First-principles data

## K$_{2}$AuBi in Cmcm
LDA results
polycrystalline shear modulus in the Voigt-Reuss-Hill approximation: 8.52 GPa
VRH-averaged elastic modulus E: 22.46 GPa
Poisson's ratio (Voigt–Reuss–Hill average): 0.318
longitudinal wave speed c$_{L}$ in a polycrystal: 2.255 km s⁻¹
v$_{t}$ (polycrystal): 1.165 km s⁻¹

## Zr$_{3}$IrCuNiAl$_{3}$ in P$\bar{6}$
PET-OMat-S (machine-learned potential) results
polycrystalline shear modulus in the Voigt-Reuss-Hill approximation: 54.49 GPa
VRH-averaged elastic modulus E: 143.5 GPa
elastic stiffness c11: 202.2 GPa
elastic stiffness c12: 69.87 GPa
elastic stiffness c13: 120.0 GPa
elastic stiffness c33: 152.2 GPa

## SrPtAuIn in R3m
SevenNet-l3i5 (machine-learned potential) results
polycrystalline shear modulus in the Voigt-Reuss-Hill approximation: 19.61 GPa
VRH-averaged elastic modulus E: 53.09 GPa
elastic stiffness c11: 109.8 GPa
elastic stiffness c12: 74.53 GPa
elastic stiffness c13: 34.93 GPa
elastic stiffness c33: 69.28 GPa

## Ba$_{2}$NF in R$\bar{3}$m
PET-OMAD-S (machine-learned potential) results
polycrystalline shear modulus in the Voigt-Reuss-Hill approximation: 20.82 GPa
VRH-averaged elastic modulus E: 53.89 GPa
elastic stiffness c11: 86.23 GPa
elastic stiffness c12: 27.65 GPa
elastic stiffness c13: 28.61 GPa
elastic stiffness c33: 57.18 GPa

## LaMgAg in I4/mmm
PET-MAD-S 1.6 (machine-learned potential) results
remark: doubtful: it relaxed to a cell whose proportions differ from the given one's by over 8%
polycrystalline shear modulus in the Voigt-Reuss-Hill approximation: 18.49 GPa
VRH-averaged elastic modulus E: 49.10 GPa
elastic stiffness c11: 66.76 GPa
elastic stiffness c12: 43.90 GPa
elastic stiffness c13: 35.67 GPa
elastic stiffness c33: 64.63 GPa

## Ga2AlP2Bi in I-4m2
PBEsol results
polycrystalline shear modulus in the Voigt-Reuss-Hill approximation: 32.73 GPa
VRH-averaged elastic modulus E: 84.29 GPa
elastic stiffness c11: 116.4 GPa
elastic stiffness c12: 36.96 GPa
elastic stiffness c13: 48.68 GPa
elastic stiffness c33: 94.41 GPa

## TaNi$_{2}$Cu in P4/mmm
MACE-MPA-0 (machine-learned potential) results
remark: doubtful: the cell is unstable against strain in DFT
polycrystalline shear modulus in the Voigt-Reuss-Hill approximation: 36.24 GPa
VRH-averaged elastic modulus E: 102.1 GPa
elastic stiffness c11: 191.5 GPa
elastic stiffness c12: 186.4 GPa
elastic stiffness c13: 170.1 GPa
elastic stiffness c33: 237.4 GPa

## Zr$_{2}$Ta$_{2}$CoIrSi$_{4}$ in C222
r2SCAN results
remark: doubtful
polycrystalline shear modulus in the Voigt-Reuss-Hill approximation: 47.13 GPa
VRH-averaged elastic modulus E: 129.8 GPa
largest normal-mode wavenumber at the simulation cell's Brillouin-zone center: 522.3 cm-1
Poisson's ratio (Voigt–Reuss–Hill average): 0.377
longitudinal wave speed c$_{L}$ in a polycrystal: 5.062 km s⁻¹
v$_{t}$ (polycrystal): 2.251 km s⁻¹